First-principles data

Calculations on the (111) surface of half-Heusler TiPtSn (F-43m) with r2SCAN yield a surface energy of 1.64 J/m2.
With r2SCAN+rVV10, we obtain for the (102) surface of Ca2HgCdS4 (I-42m) a surface energy of 0.54 J/m2.
Calculations on a (110)-oriented cubic In4 S4 Sn1 surface (No. 205) with r2SCAN (remark: perhaps lowered by a distortion) yield a surface energy of 0.67 J/m2.
Calculations on a (211)-oriented cubic Hf2 Ir1 Mo1 surface (No. 225) with r2SCAN yield a surface energy of 2.44 J/m2.
With r2SCAN+rVV10, we obtain for a (221)-oriented monoclinic As1 Be1 P1 Si1 surface (No. 9) a surface energy of 1.31 J/m2.
Calculations on a (110)-oriented orthorhombic Cr2 Mg1 S8 V2 surface (No. 44) with r2SCAN yield a surface energy of 0.31 J/m2.
Calculations on a (111)-oriented tetragonal Bi3 In5 surface (No. 140) with r2SCAN+rVV10 yield a surface energy of 0.50 J/m2.
Calculations on a (01-18)-oriented rhombohedral Bi8 Te3 surface (No. 166) with r2SCAN yield a surface energy of 0.36 J/m2.
Calculations on a (100)-oriented cubic O1 Te3 Zn4 surface (No. 215) with r2SCAN yield a surface energy of 0.22 J/m2.
With r2SCAN, we obtain for a (111)-oriented cubic Mg1 Rh2 Sn1 surface (No. 225) a surface energy of 1.61 J/m2.
Calculations on the (10-10) surface of La3Zn3Ge2SbO14 (P321) with r2SCAN yield a surface energy of 0.85 J/m2.
Calculations on a (102)-oriented orthorhombic Ca2Si surface with r2SCAN+rVV10 yield a surface energy of 0.94 J/m2.
With r2SCAN, we obtain for a (101)-oriented tetragonal Ca3 Ga2 O12 Pb2 Si1 surface (No. 142) a surface energy of 1.45 J/m2.
With r2SCAN, we obtain for a (10-12)-oriented trigonal Ba3 Fe1 O9 Ta2 surface (No. 164) a surface energy of 1.11 J/m2.
Calculations on a (10-13)-oriented hexagonal Ca1 Si1 Zn1 surface (No. 194) with r2SCAN yield a surface energy of 1.08 J/m2.
Calculations on the (110) surface of Ba2YPaO6 (Fm-3m) with r2SCAN yield a surface energy of 1.00 J/m2.
Calculations on the (001) surface of Ti8C2N3 (C2/m) with r2SCAN yield a surface energy of 2.52 J/m2.
With r2SCAN+rVV10, we obtain for the (21-2) surface of SbS2 (P21) a surface energy of 0.30 J/m2.
With r2SCAN, we obtain for a (0001)-oriented rhombohedral Ru4 Si1 Ti3 surface (No. 166) a surface energy of 3.01 J/m2.
With r2SCAN+rVV10, we obtain for a (10-1)-oriented monoclinic O8 Sn1 Ti3 surface (No. 3) a surface energy of 1.61 J/m2.
Calculations on the (0001) surface of Ba3P6O6N8 (P-3) with r2SCAN yield a surface energy of 0.89 J/m2.
With r2SCAN, we obtain for a (11-1)-oriented monoclinic Bi1 Li1 O6 Si2 surface (No. 15) a surface energy of 0.71 J/m2.
Calculations on a (100)-oriented monoclinic Rb1 S5 Ta1 surface (No. 14) with r2SCAN yield a surface energy of 0.10 J/m2.
Calculations on a (311)-oriented rock-salt CdS surface (No. 225) with r2SCAN+rVV10 yield a surface energy of 0.72 J/m2.
With r2SCAN, we obtain for a (001)-oriented α-PbO2-type MgF2 surface a surface energy of 0.90 J/m2.
Calculations on the (103) surface of Ti2V2Ni (I4/mmm) (no spin) with r2SCAN yield a surface energy of 2.29 J/m2.
With r2SCAN, we obtain for the (110) surface of BaGa2As2 (P2/m) a surface energy of 0.54 J/m2.
Calculations on the (101) surface of MgZn2Se3 (Cc) with r2SCAN+rVV10 yield a surface energy of 0.58 J/m2.
With r2SCAN, we obtain for a (001)-oriented monoclinic O6 Sc5 surface (No. 12) a surface energy of 1.46 J/m2.
With r2SCAN+rVV10, we obtain for a (10-10)-oriented hexagonal Dy surface (No. 194) a surface energy of 1.26 J/m2.
With r2SCAN+U, we obtain for a (100)-oriented double perovskite Sr2NiUO6 surface a surface energy of 1.06 J/m2.
Calculations on a (010)-oriented orthorhombic K2 Sn1 Te2 surface (No. 36) with r2SCAN+rVV10 (remark: perhaps lowered by a distortion) yield a surface energy of 0.30 J/m2.